Task: estimate the r²SCAN result for the recoil ejection of MoF from the surface of initially clean Mo(100) with 1.3 F atoms added per nm² (kick along the outward normal to the group MoF as a whole with ligands that it shared with its neighbours, which has 9 Mo-Mo and 1 F-Mo bonds to the surface and whose Mo lies 1.69 Å below the highest atom, 0.79 nm² cell at 0 K).
Answer: mean length of its Mo-Mo bonds to the surface before the kick 2.96 angstrom, pre-recoil F–Mo bond distance between the kicked species and the surface 2.14 angstrom, d(Mo-F) within the group, prior to the kick 2.14 angstrom, initial net Bader charge of the group -0.44 e, pre-recoil Bader charge QB of the Mo that receives the kick 0.26 e and average QTAIM charge of the Mo atoms directly bonded to it before the impulse 0.02 e